{"formula": "Y5Ga3 intermetallic", "sg": "C2/m", "case": "neutral Y-site vacancy (site 4 of 4), 32-atom cell, Y-rich", "xc": "MACE-MPA-0 (machine-learned potential)", "formation energy [eV]": 2.2}
{"formula": "Ag15In4Bi", "sg": "P4/mmm", "case": "neutral In vacancy (site 2 of 2), 40-atom cell", "xc": "r2SCAN meta-GGA", "mean outward shift of the defect site's first shell of neighbours [Å]": -0.060, "largest shift of a host atom [Å]": 0.114}
{"formula": "potassium lithium hafnium selenide (K2Li2HfSe4)", "sg": "C2/m", "case": "neutral Se-site vacancy (3-fold site), 27-atom cell, from the pure elements", "xc": "PET-MAD-S 1.6 (machine-learned potential)", "formation energy [eV]": 4.6}
{"formula": "B1 AlN", "case": "Sb incorporated on the Al sublattice, 1 in 27", "xc": "SCAN", "remark": "doubtful: it includes the strain energy of another functional's geometry", "substitution energy [eV]": 10.1}
{"formula": "W3SiO8", "sg": "Immm", "xc": "SOGGA", "volume [Å³ per atom]": 10}
{"formula": "calcium magnesium phosphide (CaMgP)", "sg": "I4/mmm", "case": "(100) slab, 4.1 Å film", "xc": "DFT-LDA", "calculated band gap [eV]": 0.4}
{"formula": "NbPd6Sn intermetallic", "sg": "P4/mmm", "case": "neutral Pd-site vacancy (next to 2 Nb, 8 Pd and 2 Sn), 32-atom cell", "xc": "MS1", "density of states within about 0.4 eV of the Fermi level [states/eV per atom]": 0.506}
{"formula": "Rb2PdF3Cl", "sg": "Amm2", "xc": "vdW-DF3-opt1", "remark": "doubtful: it includes the strain energy of another functional's geometry", "formation energy [eV per atom]": -2.1}
{"formula": "La4SbP2Se", "sg": "P2/m", "case": "As incorporated on the P sublattice (site 1 of 2), 1 in 8", "xc": "MS-PBEl", "remark": "doubtful: it includes the strain energy of another functional's geometry", "substitution energy [eV]": 0.0}
{"formula": "K2HgSeTe", "sg": "P2_1/m", "xc": "GGA-PBEsol", "volume [Å³ per atom]": 37}
{"formula": "Ti4SnC2Se", "sg": "P-6m2", "case": "neutral Se-on-Ti antisite (site 1 of 2), 32-atom cell, from the pure elements", "xc": "r2SCAN meta-GGA", "formation energy [eV]": 6.3}
{"formula": "VMoIr6", "sg": "P-6m2", "case": "neutral Mo-on-Ir antisite (site 2 of 2), 24-atom cell, from the pure elements", "xc": "PET-MAD-S 1.6 (machine-learned potential)", "formation energy [eV]": 0.5}